{"formula": "gas-phase dissociative electron attachment e⁻ + ZnMe(nBu) → Zn(nBu)⁻ + CH3", "xc": "B2GP-PLYP-D3(BJ)//ωB97X-D3(BJ)", "remark": "not checked against measurements", "thermochemical threshold energy at 0 K [eV]": 2.29}
{"formula": "e + Al(SiCl3)Cl2 → Cl + Al(SiCl3)Cl+ + 2e (dissociative ionization, gas phase)", "xc": "r2SCAN-D4//ωB97X-D3(BJ)", "remark": "not checked against measurements", "thermochemical threshold energy at 0 K [eV]": 12.15}
{"formula": "gas-phase dissociative electron attachment e⁻ + TeH(SiMe3) → Te(SiMe3) + H⁻", "xc": "r2SCAN-D4//ωB97X-D3(BJ)", "remark": "not checked against measurements", "thermochemical threshold energy at 0 K [eV]": 2.02}
{"formula": "e + WSF4 → S + WF4+ + 2e (dissociative ionization, gas phase)", "xc": "B2GP-PLYP-D3(BJ)//ωB97X-D3(BJ)", "remark": "not checked against measurements", "thermochemical threshold energy at 0 K [eV]": 14.09}
{"formula": "ion-pair process e⁻ + RuI(CO) → [RuI]⁻ + [CO]⁺ + e⁻ (gas phase)", "xc": "PBE0-D3(BJ)//ωB97X-D3(BJ)", "remark": "not checked against measurements; a ground state's spin is unsure", "thermochemical threshold energy at 0 K [eV]": 14.47}
{"formula": "gas-phase ion-pair process e⁻ + BF(NH2)2 → BF(NH2)⁺ + NH2⁻ + e⁻", "xc": "PBE0-D3(BJ)//ωB97X-D3(BJ)", "remark": "not checked against measurements", "thermochemical threshold energy at 0 K [eV]": 12.16}
{"formula": "the gas-phase dissociative ionization e⁻ + GeH2(NMe3) → GeH(NMe3) + H⁺ + 2 e⁻", "xc": "r2SCAN-D4//ωB97X-D3(BJ)", "remark": "not checked against measurements", "thermochemical threshold energy at 0 K [eV]": 16.54}
{"formula": "gas-phase negative ion formation via e⁻ + CF3NO → CF2NO + F⁻", "case": "parent molecule: trifluoronitrosomethane", "xc": "ωB97M-V//ωB97X-D3(BJ)", "remark": "not checked against measurements", "thermochemical threshold energy at 0 K [eV]": 0.95}
{"formula": "the gas-phase ion-pair formation e⁻ + GeMe2(NH2)2 → GeMe(NH2)2⁺ + CH3⁻ + e⁻", "xc": "B2GP-PLYP-D3(BJ)//ωB97X-D3(BJ)", "remark": "not checked against measurements", "thermochemical threshold energy at 0 K [eV]": 9.17}
{"formula": "gas-phase dissociative ionization e⁻ + GaMe3(SMe2) → GaMe2(SMe2) + CH3⁺ + 2 e⁻", "xc": "r2SCAN-D4//ωB97X-D3(BJ)", "remark": "not checked against measurements", "thermochemical threshold energy at 0 K [eV]": 13.14}
{"formula": "gas-phase negative ion formation via e⁻ + SiOFBr → SiOBr + F⁻", "xc": "r2SCAN-D4//ωB97X-D3(BJ)", "remark": "not checked against measurements", "thermochemical threshold energy at 0 K [eV]": 2.63}
{"formula": "fragmentation of an isolated SbH2(SiH3) molecule into SbH2⁻ and SiH3 upon electron attachment", "xc": "B2GP-PLYP-D3(BJ)//ωB97X-D3(BJ)", "remark": "not checked against measurements", "thermochemical threshold energy at 0 K [eV]": 1.20}
{"formula": "polar dissociation of an isolated HfF3Cl molecule to HfF3⁺ and Cl⁻ by electron impact", "xc": "ωB97M-V//ωB97X-D3(BJ)", "remark": "not checked against measurements", "thermochemical threshold energy at 0 K [eV]": 9.74}
{"formula": "gas-phase dissociative electron attachment e⁻ + Ir(acac)(C2H4) → Ir(acac)⁻ + C2H4", "case": "acac: acetylacetonato", "xc": "PBE0-D3(BJ)//ωB97X-D3(BJ)", "remark": "not checked against measurements; a ground state's spin is unsure", "thermochemical threshold energy at 0 K [eV]": 1.93}
{"formula": "gas-phase ion-pair formation e⁻ + AlHPh → AlH⁺ + Ph⁻ + e⁻", "xc": "r2SCAN-D4//ωB97X-D3(BJ)", "remark": "not checked against measurements", "thermochemical threshold energy at 0 K [eV]": 9.67}
{"formula": "the gas-phase dissociative electron attachment e⁻ + RuF(CO)2 → Ru(CO)2⁻ + F", "xc": "r2SCAN-D4//ωB97X-D3(BJ)", "remark": "not checked against measurements", "thermochemical threshold energy at 0 K [eV]": 3.50}
{"formula": "the gas-phase dissociative electron attachment e⁻ + WF5 → WF4⁻ + F", "xc": "r2SCAN-D4//ωB97X-D3(BJ)", "remark": "not checked against measurements", "thermochemical threshold energy at 0 K [eV]": 2.96}
{"formula": "gas-phase ion-pair formation e⁻ + ZnCl2(NMe3) → ZnCl(NMe3)⁺ + Cl⁻ + e⁻", "xc": "ωB97M-V//ωB97X-D3(BJ)", "remark": "not checked against measurements", "thermochemical threshold energy at 0 K [eV]": 6.85}
{"formula": "polar dissociation of an isolated SiF2(OSiH3) molecule to SiF(OSiH3)⁺ and F⁻ by electron impact", "xc": "PBE0-D3(BJ)//ωB97X-D3(BJ)", "remark": "not checked against measurements", "thermochemical threshold energy at 0 K [eV]": 10.70}
{"formula": "the gas-phase dissociative electron attachment e⁻ + Zr(O)H → ZrH + O⁻", "xc": "ωB97M-V//ωB97X-D3(BJ)", "remark": "not checked against measurements; unsure, as CCSD(T) disagrees; a ground state's spin is unsure", "thermochemical threshold energy at 0 K [eV]": 6.40}
{"formula": "Br atom loss on electron ionization of gaseous SeO2Br2 leaving a rearranged SeO2Br⁺ cation and 2 free electrons", "xc": "CCSD(T)//ωB97X-D3(BJ)", "remark": "not checked against measurements", "thermochemical threshold energy at 0 K [eV]": 10.44}
{"formula": "gas-phase ion-pair formation e⁻ + Si(iPr)Cl2 → Si(iPr)Cl⁺ + Cl⁻ + e⁻", "xc": "PBE0-D3(BJ)//ωB97X-D3(BJ)", "remark": "not checked against measurements", "thermochemical threshold energy at 0 K [eV]": 8.05}
{"formula": "gas-phase ion-pair formation e⁻ + GeMe2Et → GeMeEt⁺ + CH3⁻ + e⁻", "xc": "ωB97M-V//ωB97X-D3(BJ)", "remark": "not checked against measurements", "thermochemical threshold energy at 0 K [eV]": 9.65}
{"formula": "electron-induced loss of a singly charged chlorine cation from gas-phase GeCl(NH2)3 leaving neutral Ge(NH2)3 and 2 free electrons", "xc": "B2GP-PLYP-D3(BJ)//ωB97X-D3(BJ)", "remark": "not checked against measurements", "thermochemical threshold energy at 0 K [eV]": 17.13}